{"compound": "CH3N(CH2)CH2CH2N(CH3)CH3* → CH3N(CH)CH2CH2N(CH3)CH3* + H* on Al/Co-terminated CoAl(110)", "method": "harmonic transition-state theory on r2SCAN+rVV10//rev-vdW-DF2", "remark": "the same calculation in rev-vdW-DF2 missed its lab check on barriers; the slab's lower magnetic state isn't used", "log10(kf/s⁻¹) at 200 °C": 11.3, "log10(kf/s⁻¹) at 300 °C": 11.6, "log10(kf/s⁻¹) at 400 °C": 11.9, "log10 of the reverse rate coefficient in s⁻¹ per surface site at 300 °C, for unit coverages of the reacting species": 5.6}
{"compound": "AlF2_ad → AlF_ad + F_ad on Al-terminated γ-TiAl (110)", "method": "harmonic transition-state theory on r2SCAN+rVV10//rev-vdW-DF2", "remark": "the same calculation in rev-vdW-DF2 missed its lab check on barriers; the slab's lower magnetic state isn't used", "log10(kf/s⁻¹) at 200 °C": 5.5, "log10(kf/s⁻¹) at 300 °C": 6.9, "log10(kf/s⁻¹) at 400 °C": 7.8, "log10 of the reverse rate coefficient in s⁻¹ per surface site at 300 °C, for unit coverages of the reacting species": 10.7}
{"compound": "reaction Al(Cp)* → Al* + (Cp)* on Al/Ir-terminated IrAl(110)", "method": "harmonic transition-state theory on rev-vdW-DF2", "remark": "this method missed its lab check on barriers", "log10(kf/s⁻¹) at 200 °C": 0.1, "log10(kf/s⁻¹) at 300 °C": 2.2, "log10(kf/s⁻¹) at 400 °C": 3.6, "log10 of the reverse rate coefficient in s⁻¹ per surface site at 300 °C, for unit coverages of the reacting species": 7.1, "common logarithm of the reaction probability per molecule striking the surface from the gas at 300 °C": 0.0}
{"compound": "the reaction Mo(C2H5)Br3* → Mo(C2H4)Br3* + H* on Mo(110)", "method": "harmonic transition-state theory on r2SCAN+rVV10//rev-vdW-DF2", "remark": "the same calculation in rev-vdW-DF2 missed its lab check on barriers", "log10(kf/s⁻¹) at 200 °C": 7.4, "log10(kf/s⁻¹) at 300 °C": 8.4, "log10(kf/s⁻¹) at 400 °C": 9.1, "log10 of the reverse rate coefficient in s⁻¹ per surface site at 300 °C, for unit coverages of the reacting species": -0.2}
{"compound": "decomposition of adsorbed CH3CH(CH3)NC(CH3)NC(CH)CH3 to adsorbed CH3CH(CH3)NC(CH3)N and adsorbed CH3CCH on Co/Si-terminated CoSi(100)", "method": "harmonic transition-state theory on RPBE//rev-vdW-DF2", "log10(kf/s⁻¹) at 200 °C": 9.3, "log10(kf/s⁻¹) at 300 °C": 10.1, "log10(kf/s⁻¹) at 400 °C": 10.6, "log10 of the reverse rate coefficient in s⁻¹ per surface site at 300 °C, for unit coverages of the reacting species": 4.9}
{"compound": "the reaction Al(CH3CH(CH2)CH3)3* + Ti(N(CH3)2)2Cl2* → Al(CH3CH(CH2)CH3)3Cl* + Ti(N(CH3)2)2Cl* on Al-terminated Al3Ti(110)", "method": "harmonic transition-state theory on optB88-vdW//rev-vdW-DF2", "remark": "the same calculation in rev-vdW-DF2 missed its lab check on barriers", "log10(kf/s⁻¹) at 200 °C, per site at unit coverages": 10.8, "log10(kf/s⁻¹) at 300 °C, per site at unit coverages": 11.5, "log10(kf/s⁻¹) at 400 °C, per site at unit coverages": 12.0, "log10 of the reverse rate coefficient in s⁻¹ per surface site at 300 °C, for unit coverages of the reacting species": 8.5}
{"compound": "the reaction SiN(CH3)2* → N(CH3)2* + Si* on Si-terminated C49-TiSi2(021) (axes a < c < b)", "method": "harmonic transition-state theory on RPBE//rev-vdW-DF2", "log10(kf/s⁻¹) at 200 °C": 3.1, "log10(kf/s⁻¹) at 300 °C": 4.6, "log10(kf/s⁻¹) at 400 °C": 5.6, "log10 of the reverse rate coefficient in s⁻¹ per surface site at 300 °C, for unit coverages of the reacting species": 8.7}
{"compound": "the reaction CH3CHCH2* → CH2CHCH2* + H* on Rh(111) precovered with 9.9 CO per nm²", "system": "1.01 nm² cell", "method": "harmonic transition-state theory on optB88-vdW//rev-vdW-DF2", "remark": "the same calculation in rev-vdW-DF2 missed its lab check on clean surfaces' barriers", "log10(kf/s⁻¹) at 200 °C": 9.4, "log10(kf/s⁻¹) at 300 °C": 9.9, "log10(kf/s⁻¹) at 400 °C": 10.3, "log10 of the reverse rate coefficient in s⁻¹ per surface site at 300 °C, for unit coverages of the reacting species": 8.1}
{"compound": "the reaction cyclo[C(CHCH2)CH(O)CHCHCHCH]* → cyclo[C(CHCH)CH(O)CHCHCHCH]* + H* on Ru(10-15)", "method": "harmonic transition-state theory on r2SCAN+rVV10//rev-vdW-DF2", "remark": "the same calculation in rev-vdW-DF2 missed its lab check on barriers", "log10(kf/s⁻¹) at 200 °C": 5.8, "log10(kf/s⁻¹) at 300 °C": 7.0, "log10(kf/s⁻¹) at 400 °C": 7.9, "log10 of the reverse rate coefficient in s⁻¹ per surface site at 300 °C, for unit coverages of the reacting species": 3.4}
{"compound": "SiCl2I2(a) → SiClI2(a) + Cl(a) on the Si-terminated (10-12) face of TaSi2", "method": "harmonic transition-state theory on optB88-vdW//rev-vdW-DF2", "remark": "the same calculation in rev-vdW-DF2 missed its lab check on barriers", "log10(kf/s⁻¹) at 200 °C": 8.7, "log10(kf/s⁻¹) at 300 °C": 9.3, "log10(kf/s⁻¹) at 400 °C": 9.7, "log10 of the reverse rate coefficient in s⁻¹ per surface site at 300 °C, for unit coverages of the reacting species": -2.1, "common logarithm of the reaction probability per molecule striking the surface from the gas at 300 °C": -2.5}
{"compound": "reaction Ru(EtCp)* → Ru(cyclo[C(CHCH3)CHCHCHCH])* + H* on Ru/Si-terminated CsCl-type RuSi(110)", "method": "harmonic transition-state theory on rev-vdW-DF2", "remark": "this method missed its lab check on barriers", "log10(kf/s⁻¹) at 200 °C": 2.7, "log10(kf/s⁻¹) at 300 °C": 4.5, "log10(kf/s⁻¹) at 400 °C": 5.7, "log10 of the reverse rate coefficient in s⁻¹ per surface site at 300 °C, for unit coverages of the reacting species": 8.5}
{"compound": "the reaction HCO* → CO* + H* on Al-terminated θ-CuAl2(001)", "method": "harmonic transition-state theory on optB88-vdW//rev-vdW-DF2", "remark": "the same calculation in rev-vdW-DF2 missed its lab check on barriers", "log10(kf/s⁻¹) at 200 °C": -1.8, "log10(kf/s⁻¹) at 300 °C": 1.0, "log10(kf/s⁻¹) at 400 °C": 3.1, "log10 of the reverse rate coefficient in s⁻¹ per surface site at 300 °C, for unit coverages of the reacting species": 10.4}
{"compound": "CH3CH(CH2)NC(CH2)N* → CH3C(CH2)NC(CH2)N* + H* on Ni/Si-terminated NiSi(111)", "method": "harmonic transition-state theory on r2SCAN+rVV10//rev-vdW-DF2", "remark": "the same calculation in rev-vdW-DF2 missed its lab check on barriers; a much lower path may exist", "log10(kf/s⁻¹) at 200 °C": -0.1, "log10(kf/s⁻¹) at 300 °C": 2.3, "log10(kf/s⁻¹) at 400 °C": 4.0, "log10 of the reverse rate coefficient in s⁻¹ per surface site at 300 °C, for unit coverages of the reacting species": 0.3}
{"compound": "the reaction Ir(EtCp)(cod)* → Ir(cyclo[C(CHCH3)CHCHCHCH])(cod)* + H* on Si-terminated IrSi(011) (axes b < a < c)", "system": "cod: 1,5-cyclooctadiene", "method": "harmonic transition-state theory on r2SCAN+rVV10//rev-vdW-DF2", "remark": "the same calculation in rev-vdW-DF2 missed its lab check on barriers; the barrier may be too low, as DFT didn't follow the whole path; the barrier may be far too high, as the path may not begin at the reactant's lowest pose", "log10(kf/s⁻¹) at 200 °C": 3.1, "log10(kf/s⁻¹) at 300 °C": 4.8, "log10(kf/s⁻¹) at 400 °C": 6.1, "log10 of the reverse rate coefficient in s⁻¹ per surface site at 300 °C, for unit coverages of the reacting species": -9.6, "common logarithm of the reaction probability per molecule striking the surface from the gas at 300 °C": -0.2}
{"compound": "NHN* dissociation to NH* and N* on HfN(100) with mixed Hf/N termination", "method": "harmonic transition-state theory on RPBE//rev-vdW-DF2", "remark": "the program warned about an electronic state; only an estimate, as no saddle converged", "log10(kf/s⁻¹) at 200 °C": 0.6, "log10(kf/s⁻¹) at 300 °C": 2.8, "log10(kf/s⁻¹) at 400 °C": 4.3, "log10 of the reverse rate coefficient in s⁻¹ per surface site at 300 °C, for unit coverages of the reacting species": 1.4}
{"compound": "the reaction CH2NH* → CHNH* + H* on Si-terminated NiSi2(111)", "method": "harmonic transition-state theory on RPBE//rev-vdW-DF2", "log10(kf/s⁻¹) at 200 °C": 3.7, "log10(kf/s⁻¹) at 300 °C": 5.3, "log10(kf/s⁻¹) at 400 °C": 6.4, "log10 of the reverse rate coefficient in s⁻¹ per surface site at 300 °C, for unit coverages of the reacting species": 9.0, "common logarithm of the reaction probability per molecule striking the surface from the gas at 300 °C": -5.7}